r2SCAN ΔSCF on r2SCAN+rVV10 geometries run on aminated monoclinic HfO2(001), with 3.8 bridging NH2 and 3.8 bridging OH per nm², F atom (bonded to B, and to Hf of the surface) of intact adsorbed BF3, coverage 0.95 per nm² (remark: not checked against measurements; the surface is metastable, as it has a lower form) finished: F 1s core-level shift (CLS) from the line of F bound to B in gas-phase BF3 = -4.35 eV, initial-state contribution to the F 1s core-level shift relative to F bonded to B in gas-phase BF3 = -2.02 eV, F 1s BE shift due to final-state effects, referenced to F bound to B in BF3 vapor = -2.33 eV